- InGaZnO4 (amorphous), In atom (with a share of the trapped electrons; neighbours O at 2.11, 2.18, 2.18 and 2.46 Å; nearest metal In at 2.84 Å; 4.25 Å from the defect) at interstitial H (charge -1; as a hydroxyl; nearest metals Zn at 2.4 Å, Zn at 2.5 Å, In at 2.6 Å, Zn at 3.0 Å and Ga at 3.4 Å): DFT-r2SCAN (remark: not checked against measurements; a learned potential made the glass; metals trap two of the electrons, and in HSE06 such forms are almost never as stable as charge +1; without the cell's charged background, about 0.2 eV higher per unit of positive charge; with the core hole its sign may differ) In 1s binding energy shift without final-state effects, relative to the In average in the defect-free film 0.12 eV, defect-induced initial-state shift in the In 1s binding energy of the same atom 0.08 eV